Calculations on Mo2WGeSi5 (Cm, monoclinic) with r2SCAN meta-GGA yield a mean distance from the W site to its 10 nearest neighbours of 2.630 Å.